formula & symmetry & case & functional & remark & result & measured \\
\hline
rhombohedral AlBiO$_3$ & R3c, No. 161 & arsenic on the aluminum site, 1 in every 8 substituted & HSE06 & - & calculated widest gap near the Fermi level 2.790 eV; calculated gap between filled and empty levels 2.790 eV & - \\
tetragonal MgCs$_2$I$_4$ & I4/mmm, No. 139 & neutral magnesium vacancy, periodic cell with 35 atoms & r2SCAN+rVV10 & doubtful: the moment doesn't fit the electron count, so bands are partly filled on this k-mesh & net spin moment of the cell 1.5 μB; largest spin moment on one atom 0.284 μB & - \\
V2Pt3 & I4/mmm & Pd substituting for Pt (next to 8 Pt and 4 V), 1 in 15 & r2SCAN & - & density of states within about 0.4 eV of the Fermi level 0.760 states/eV per atom & - \\
orthorhombic Pd$_4$PtMg & Cmmm, No. 65 & neutral palladium vacancy (site 1 of 2), periodic cell with 36 atoms & r2SCAN+D3(BJ)-ATM & - & density of states within about 0.4 eV of the Fermi level 0.870 states/eV per atom & - \\
orthorhombic Rh$_2$Mo & Cmcm, No. 63 & neutral molybdenum-on-rhodium antisite defect (next to 4 Mo and 8 Rh), periodic cell with 36 atoms & r2SCAN & - & density of states within about 0.4 eV of the Fermi level 0.759 states/eV per atom & - \\
Zr2TiS6 & - & neutral Zr vacancy in a sheet, 27-atom cell & LDA & doubtful & electron affinity 5.72 eV & - \\
β-CuI & P$\bar{3}$m1, No. 164 & 2D form, 1 monolayer & rVV10 & - & calculated band gap 1.86 eV & bulk CuI (sphalerite, F-43m): band gap = 2.95 eV (298 K, direct) \\
rhombohedral In$_7$Te$_{10}$ & R32, No. 155 & - & HSE06 & - & calculated widest gap near the Fermi level 1.728 eV; calculated gap between filled and empty levels 1.728 eV & - \\
tetragonal AuRhSr$_2$C & P4/mmm, No. 123 & - & HSE06 & - & elastic constant C33 310.6 GPa; elastic constant C44 15.38 GPa; Poisson's ratio (Hill average) 0.283; longitudinal speed of sound in a polycrystal 3.988 km/s; transverse speed of sound in a polycrystal 2.195 km/s; elastic Debye temperature 255.5 K & - \\
orthorhombic GaTi$_3$C & Cmmm, No. 65 & neutral gallium self-interstitial, relative to the pure elements, supercell of 30 atoms & PBEsol & - & formation energy 1.24 eV & - \\
TaMo3Se7Te & P1 & As substituting for Se (site 1 of 7), 1 in 14 & r2SCAN+D3(BJ) & - & lattice constant a 3.387 Å; lattice constant b 5.859 Å; lattice constant c 13.31 Å; mean distance from the doped site to its 3 nearest neighbours 2.505 Å; change in volume per atom -0.582 % & - \\
rhombohedral Rh$_3$Ca$_2$P & R$\bar{3}$m, No. 166 & neutral rhodium vacancy, relative to the pure elements, supercell of 24 atoms & vdW-DF-C09 & doubtful: it includes the strain energy of another functional's geometry & formation energy 1.51 eV & - \\
NiZnAs & F-43m & In substituting for Zn, 1 in 8 & r2SCAN & - & substitution energy 0.32 eV & - \\
hexagonal Ag$_3$Te & P6$_3$/mmc, No. 194 & (0001) face, 7.1 Å thick film & HSE06 & - & density of states within about 0.2 eV of the Fermi level 0.191 states/eV per atom & - \\
Zr3Co2Cu3 & P-62m & (10-10) surface, 17.0 Å film & PBEsol & - & surface energy 2.32 J/m² & - \\
orthorhombic SnSi$_3$CGe$_3$ & Amm2, No. 38 & indium on the silicon site (4-fold site), 1 in every 12 substituted & PBEsol & - & density of states within about 0.4 eV of the Fermi level 0.262 states/eV per atom & - \\